Simulation summary

Formula  Method  Remark  Calculated E_gap (incl. tail states) [eV]
glassy Si32Ti3Mg2.6O41.8N20.6  HSE06  a learned potential made the glass  3.532
amorphous Al54Mg28Ti10Si8 oxide  HSE06  a learned potential made the glass  5.030